Simulation summary

At the harmonic transition-state theory on RPBE//rev-vdW-DF2 level, the reaction CH3C* → CH2C* + H* on Si-terminated ZrSi2(021) (axes c < a < b) shows a log10 of the forward rate constant in s⁻¹ (200 °C) of 2.3, a log10 of the forward rate constant in s⁻¹ (300 °C) of 4.0, a log10 of the forward rate constant in s⁻¹ (400 °C) of 5.2 and a log10 of the backward rate constant in s⁻¹ (300 °C, per site at unit coverages) of 7.3.

According to r2SCAN, an In atom (bonded to 5 O and 1 H; to 6 O without the defect; 2.18 Å from the defect) at an O vacancy holding one H (charge +1; as H on metal; the missing O was bonded to 2 In and 1 Ga; nearest metals Ga at 1.8 Å, In at 2.2 Å, In at 3.0 Å, Ga at 3.7 Å and Ga at 3.7 Å) in amorphous InGaZnO4 (remark: not checked against measurements; a learned potential made the glass; without the cell's charged background, about 0.2 eV higher per unit of positive charge; with the core hole its sign may differ) has an initial-state In 1s binding-energy shift (relative to its element's mean in the defect-free film) of 0.12 eV and an initial-state In 1s binding-energy shift (relative to the same atom without the defect) of 0.61 eV.

At the r²SCAN ΔSCF on r²SCAN+rVV10 geometries level, a surface W atom (bonded to 10 W, and to 2 C of the adsorbate; 0.1 Å above the adsorbate-free surface's top heavy atom; one of 2 alike) beside intact adsorbed aniline on bare W(110) surface (coverage 0.88 × 10¹⁴ cm⁻²) (remark: its lab check passed, but had no case like this) shows a core-level W 4f7/2 binding energy (from the Fermi level, calibrated to one measured line) of 31.27 eV, a core-level W 4f7/2 binding-energy shift (relative to the substrate's own line) of -0.12 eV, an initial-state part of the W 4f7/2 shift (relative to the substrate's own line) of -0.02 eV and a final-state (screening) part of the W 4f7/2 shift (relative to the substrate's own line) of -0.10 eV.

At the HSE06 on r²SCAN geometries level, a Zn atom (bonded to 4 O at 1.90 to 1.99 Å) in amorphous InGaZnO_x (In/Ga/Zn molar ratio 1/3/6) (melt-quench model no. 4, without defects) (remark: such values missed their lab check; a learned potential made the glass) shows a quadrupole coupling C_Q of ⁶⁷Zn of -14.3 MHz.

According to r²SCAN+rVV10, a free-standing (111) film of 2 cation layers cut from monoclinic (P21/c) Hf0.5Zr0.5O2 (Hf and Zr in alternate planes, with 4 H2O taken up on each face per 49 Å² cell) (remark: not checked against measurements; sensitive to the arrangement of H) has a mean cation Bader charge in cation layer 1 (counted from the face with the higher vacuum level) of 2.67 e and a mean cation Bader charge in cation layer 2 (counted from the face with the higher vacuum level) of 2.67 e.

At the rev-vdW-DF2//r²SCAN+rVV10 level, the reaction Ge2H6(g) + H* → GeH3* + GeH4(g) (exchange with a surface group; the two bonds swap partners) at a surface Si atom on Si(001)-(2×1)-H surface with the in-plane lattice strained −3.0% from its unstrained value (cell cross-section 2.22 nm² parallel to the surface) (remark: not checked against measurements; a lower path may exist) shows an activation barrier (from the adsorbed state) of 2.59 eV, a transition-state energy (relative to the separated reactants) of 2.30 eV, a reverse barrier (from the adsorbed products) of 2.62 eV and an overall barrier (largest rise from any state to a later one, desorption included) of 2.59 eV.

At the PBEsol level, a 3-atom Cu nucleus on low-cristobalite SiO2(101) covered with 4.9 NH2 per nm² (non-reacted adsorption configuration) (remark: the same calculation in r2SCAN+rVV10 missed its lab check; may include a change of the surface itself; the surface is metastable, as it has a lower form; the flat form isn't level) shows an energy of the heaped or upright form less the flat-lying form of -0.11 eV.

According to r²SCAN+rVV10, a free-standing (0001) film of 4 cation layers cut from wurtzite (P63mc) AlN (bare, faces named by its polarization as cut) (remark: not checked against measurements; the film left that phase as it relaxed, and what it became depends on the search) has a mean cation Bader charge in cation layer 1 (counted from the polarization's positive face) of 2.41 e, a mean cation Bader charge in cation layer 2 (counted from the polarization's positive face) of 2.44 e, a mean cation Bader charge in cation layer 3 (counted from the polarization's positive face) of 2.44 e and a mean cation Bader charge in cation layer 4 (counted from the polarization's positive face) of 2.41 e.

According to r²SCAN+rVV10//rev-vdW-DF2, HfBr4/HfSi(210) (Si termination, lattice parameters b < c < a) (remark: the same calculation in rev-vdW-DF2 missed its lab check on binding energies) has a harmonic free energy of adsorption at 10 Pa (200 °C) of -1.55 eV, a harmonic free energy of adsorption at 10 Pa (300 °C) of -1.27 eV and a harmonic free energy of adsorption at 10 Pa (400 °C) of -0.99 eV.

According to PBE0-D3(BJ)//ωB97X-D3(BJ), the gas-phase EI fragmentation BClBr + e⁻ → [BCl]⁺ + Br + 2e⁻ (remark: not checked against measurements) has a thermochemical threshold energy at 0 K of 12.72 eV.

According to r²SCAN+rVV10, AlN (wurtzite), Ca content 4.17% and Zr content 4.17% of cation sites (cell and ions relaxed to zero stress, single Al44Ca2Zr2N48 SQS cell) has a static permittivity perpendicular to c (at fixed strain) of 8.32 and a static permittivity along c (at fixed strain) of 10.30.

According to PBEsol, antipolar orthorhombic (Pbca) ZrO2 with Ge on 6.25% of the cation sites (clamped to the polar phase's (001) plane at +1% biaxial strain, in its own lowest orientation, one quasi-random Zr30Ge2O64 cell) (remark: not checked against measurements) has a shortest edge of the pseudocubic cell of 4.958 Å, a middle edge of the pseudocubic cell of 5.083 Å and a longest edge of the pseudocubic cell of 5.332 Å.

According to ωB97M-V/SMD//B3LYP-D4, Ga–O bond scission in aqueous Ga(OH)2(H2O)-OGa(OH)2(H2O), a molecular model of Ga2O3, by H2O with the aid of NH3 (with 3 extra water molecules treated explicitly, 1 mol L⁻¹ etchant, via hydrolysis) (remark: this method missed its lab check; includes the metal's uptake of water; the metal may hold too few waters; forms with a further bridge, which can be much lower, were left out) has an electronic energy of the reactant complex relative to the separated reactants of -116.8 kJ/mol, an electronic energy of the transition state relative to the separated reactants (Ga-O breaks) of -87.3 kJ/mol and an electronic energy of the product complex relative to the separated reactants of -99.3 kJ/mol.

According to HSE06 on r²SCAN+rVV10 geometries, substitutional Ca on the Al site at the 180° domain wall lying in the (10-10) plane of wurtzite AlN (IDB*-type inversion domain wall (zigzag), defect in the -1 charge state, areal defect density 1/185 Å⁻², flat-wall migration) (remark: not checked against measurements) has a barrier for the same area of wall without the defect of 5.947 eV.

At the transition-state theory with Eckart tunneling on PBE0-D3(BJ)//ωB97X-D3(BJ) level, MoO2Cl2 + SiH4 → MoO(SiH3)(OH)Cl2 (addition, gas phase) (remark: not checked against measurements; may be far slower at low pressure) shows a log10 of the rate constant in cm³ molecule⁻¹ s⁻¹ (100 °C, high-pressure limit) of -34.8, a log10 of the rate constant in cm³ molecule⁻¹ s⁻¹ (200 °C, high-pressure limit) of -30.4, a log10 of the rate constant in cm³ molecule⁻¹ s⁻¹ (300 °C, high-pressure limit) of -27.4 and a log10 of the rate constant in cm³ molecule⁻¹ s⁻¹ (400 °C, high-pressure limit) of -25.2.

At the PBEsol level, Y- and Ta-codoped o-ZrO2 (Pca2₁), Y at 6.25% and Ta at 6.25% of the cation sublattice ((001) film with εxx = εyy = -2% in the film plane, one Zr28Y2Ta2O64 SQS supercell, all polar units switched together via the tetragonal phase) (remark: the same calculation in r2SCAN+rVV10 missed its lab check; real films switch at far lower fields) shows an intrinsic coercive field from the path's steepest slope (forward) of 9.9 MV/cm and an intrinsic coercive field from the path's steepest slope (backward) of 9.9 MV/cm.

According to r²SCAN+rVV10//rev-vdW-DF2, the reaction cyclo[CH2CH2CH2CH2CH2CH]* → cyclo[CH2CH2CH2CH2CHCH]* + H* on Al-terminated Al3Ti(110) (remark: the same calculation in rev-vdW-DF2 missed its lab check) has an activation barrier from the adsorbed reactant of 1.27 eV.

At the LAK on r²SCAN geometries level, an O atom (bonded to 1 In, 1 Ga and 1 Zn; 3.82 Å from the defect) at interstitial H (charge -1; as a hydroxyl; nearest metals In at 2.6 Å, Zn at 2.6 Å, In at 2.6 Å, In at 2.6 Å and Zn at 2.7 Å) in amorphous InGaZnO_x (In/Ga/Zn molar ratio 2/1/1) (remark: such values missed their lab check; a learned potential made the glass; it may ionize in a larger cell; metals trap two of the electrons, and in HSE06 such forms are almost never as stable as charge +1) shows a quadrupole coupling C_Q of ¹⁷O of 5.29 MHz.

At the rev-vdW-DF2//r²SCAN+rVV10 level, tricarbonyl(cycloheptatriene)molybdenum adsorbed on a full inhibitor layer of butanal (bound by butanal → C4H7O* + ½ H2; 5.9 per nm²), less one molecule per cell, on bare Mo(110) (1.54 nm² cell) (remark: not checked against measurements) shows a molecular adsorption energy (negative if bound) of -0.54 eV.

At the HSE06 on r²SCAN geometries level, an O atom (bonded to 4 In; 2.86 Å from the defect) at interstitial H (charge -1; as a hydroxyl; nearest metals In at 2.5 Å, Ga at 2.5 Å, In at 2.6 Å, In at 2.6 Å and In at 2.9 Å) in amorphous ternary oxide containing indium and gallium in a mole ratio of 2 to 1 (remark: such values missed their lab check; a learned potential made the glass; it may ionize in a larger cell; metals trap two of the electrons, and in HSE06 such forms are almost never as stable as charge +1; includes a lasting rearrangement of the glass) shows a quadrupole coupling C_Q of ¹⁷O of -2.97 MHz.

At the HSE06 on r²SCAN geometries level, an H atom (of a hydroxyl; nearest O at 0.976 and 1.89 Å; its O has Ga at 1.89 Å (which has 5 O), In at 2.18 Å (5 O)) at interstitial H (charge -1; as a hydroxyl; nearest metals Zn at 2.3 Å, Ga at 2.4 Å, In at 2.6 Å, In at 2.6 Å and In at 2.9 Å) in amorphous InGaZnO_x (In/Ga/Zn molar ratio 10/1/1) (remark: such values missed their lab check, which had only other elements; a learned potential made the glass; it may ionize in a larger cell; metals trap two of the electrons, and in HSE06 such forms are almost never as stable as charge +1; includes a lasting rearrangement of the glass) shows a quadrupole coupling C_Q of ²H of 0.260 MHz and a field-gradient asymmetry η of 0.09.

At the rev-vdW-DF2 level, an adlayer of NH on Ru(10-11) (0.93 nm² cell) (remark: at best metastable in rev-vdW-DF2; lies above a mixture of thinner and denser layers in rev-vdW-DF2) shows a work function (14.0 per nm²) of 3.28 eV and a mean Bader charge per adsorbate (14.0 per nm²) of -0.57 e.

According to r2SCAN, an isolated 0.72 nm thick (100) slab of nickel monoaluminide in Pm-3m, no. 221 (conduction along [010] at 300 K, decomposed by atomic-sphere projection, ordered array of 6.1 chlorine adatoms per nm² on the upper face of 5 atomic layers ending in aluminum on both sides) has a share of the ballistic conductance (on the adsorbed Cl) of 1.6 %, a share of the ballistic conductance (layer 1 from the top, Al) of 4.6 %, a share of the ballistic conductance (layer 2 from the top, Ni) of 41.3 %, a share of the ballistic conductance (layer 3 from the top, Al) of 3.8 %, a share of the ballistic conductance (layer 4 from the top, Ni) of 42.3 % and a share of the ballistic conductance (layer 5 from the top, Al) of 6.3 %.

At the r²SCAN ΔSCF on r²SCAN+rVV10 geometries level, a surface Zr atom (bonded to 3 F and 4 O; 2.7 Å below the surface's top heavy atom; one of 3 alike) of fluorinated m-ZrO2(-111) at a coverage of 18.0 F atoms nm⁻² (remark: its lab check passed, but had no case like this; the surface is metastable, as it has a lower form; its calibration, in a metal, may not carry over; less sure for a transition metal in a compound) shows a core-level Zr 3d5/2 binding energy (from the vacuum level, calibrated to one measured line) of 189.72 eV.

According to r²SCAN on r²SCAN+rVV10 geometries, an O atom (bonded to C; O-C 1.17 Å) of intact adsorbed CoCp(CO)2 on Ir(111) surface with a 1/4 ML (2×2) oxygen overlayer in fcc hollow sites (coverage 0.98 × 10¹⁴ cm⁻²) (remark: partly dissociated, with a bond stretched by over 18%; at best metastable, as a reacted form is lower; a bond of the surface opens) has a Bader charge of O (ground state) of -1.13 e, a Bader charge of O (with the core hole, counting its charge) of -0.73 e and an adsorbate's gain of Bader electrons with the core hole (which overstates the charge transfer) of 0.86.

At the HSE06 ΔSCF on r²SCAN+rVV10 geometries level, a Mo atom (in Cl2HMoO2; bonded to 2 O, H and 2 Cl, and to Ge of the surface) of reacted MoO2Cl2 (split into Cl2MoO (on Ge and H) and O (on Ge and Si)) on Si0.5Ge0.5(100), with OH on each dimer's Si and H on its Ge, on alternate sides of the row (coverage 0.82 per nm²) (remark: not checked against measurements; one random arrangement of the alloy; other products may be lower; less sure, as electrons probably drifted into a level that the hole pulls down; less sure for a transition metal in a compound) shows a core-level Mo 3d5/2 binding-energy shift (relative to Mo bonded to 2 O and 2 Cl in gaseous MoO2Cl2) of -5.30 eV.

At the DD-r²SCAN level, interstitial nitrogen in zinc oxide (μ_tot(q = +2) = 1 μB, μ_tot(q = +1) = 2 μB, q = +2 in a metastable atomic configuration) (remark: one charge is never the lowest (negative U)) shows a transition level above valence band (+2/+1) of 0.29 eV and a transition level below conduction band (+2/+1) of 3.06 eV.

According to ωB97M-V//ωB97X-D3(BJ), gaseous IrOBr2 (name: dibromooxoiridium) has a Ir 5d share of the orbital emptied by vertical ionization of 53 %, a O 2p share of the orbital emptied by vertical ionization of 34 %, a Br 4p share of the orbital emptied by vertical ionization of 12 % and a root-mean-square radius of the orbital emptied by vertical ionization of 1.6 Å.

According to scalar-relativistic Hartree-Fock, the Cr–Rh pair (neutral atoms, isolated) (lowest-lying state found, unrestricted orbitals) (remark: unlike r2SCAN's) has a net number of unpaired spins (0.5 Å apart) of 3 and a net number of unpaired spins (0.6 Å apart) of 5.

At the ωB97M-V//PBE0-D3(BJ) level, gaseous RhCp(C2Me2)(CO) (C2Me2: 2-butyne) shows a ground-state spin multiplicity of 1.

According to HSE06, Cr on Hf's site in 1T-HfS2 in P-3m1 (remark: may be too deep; less sure for a partly filled d or f shell; this method missed its lab check) has a transition level above valence band (0/-1) of 0.07 eV and a transition level below conduction band (0/-1) of 1.76 eV.

At the DD-PBE0 level, fluorine interstitial defect in amorphous In-Ga-Zn oxide of metal composition In:Ga:Zn = 1:2:1 (at a site where it rests at charge -1 as a fluoride ion, with F bonded to Ga at 1.97 Å, Zn at 2.11 Å, In at 2.45 Å, Fermi level at the conduction band minimum, against ½F2) (remark: a learned potential made the glass; not checked against measurements; one site in one model) shows a formation energy (charge -1) of -3.43 eV.